[DFT (r2SCAN)] (001) L10 CoPt surface (space group P4/mmm, #123), top layer Co, then Pt: workfunction = 4.4 eV
[r²SCAN+rVV10] (111) NaCl-type GdTe surface, top layer Gd, then Te: workfunction = 3.2 eV
[DFT (r2SCAN)] Zr6MnGe2 (space group P-62m), (0001) surface, ending in Zr3Mn over Zr3Ge2: workfunction = 3.5 eV
[DFT (r2SCAN)] (011) Cr3B4 surface (space group Immm, #71), top layer Cr, then B: workfunction = 4.1 eV [experiment: Cr3B4 (Immm): work function = 3.1 eV (thermionic emission)]
[DFT (r2SCAN)] (110) ZnMn2Se4 surface (space group Fd-3m, #227), top layer half a plane of Se, then ZnMnSe2: workfunction = 5.5 eV
[r²SCAN+rVV10] (001) LaAuSb2 surface (space group P4/nmm, #129), top layer half a plane of Sb, then La: workfunction = 4.9 eV
[DFT (r2SCAN)] Ti3TaN4 (space group Pm-3m), (210) surface, ending in Ti2N2 over TiTaN2: workfunction = 3.0 eV
[DFT (r2SCAN)] (102) MnFe5 surface (space group Amm2, #38), top layer 2 Fe, then Fe: workfunction = 4.0 eV
[r²SCAN+rVV10] (10-11) SrZr4Se8 surface (space group R-3m, #166), top layer 2 Se, then 2 Zr: workfunction = 5.2 eV
[DFT (r2SCAN)] (100) NiSi64 surface (space group P-43m, #215), top layer 8 Si, then NiSi8: workfunction = 4.6 eV
[DFT (r2SCAN)] (001) AuSnIrS3 surface (space group Cmcm, #63), top layer S, then Ir: workfunction = 5.6 eV
[r²SCAN+rVV10] Bi3SeS3 (space group P21/m), (001) surface, ending in SeS over 2 Bi: workfunction = 3.4 eV